halite-type Al0.67Sc0.33N with boron replacing 12.5% of the host cations, zero pressure, one Al26Sc16B6N48 SQS
functional: GGA-PBEsol
remark: the same calculation in r2SCAN+rVV10 missed its lab check
energy relative to the wurtzite phase: 73.7 meV per formula unit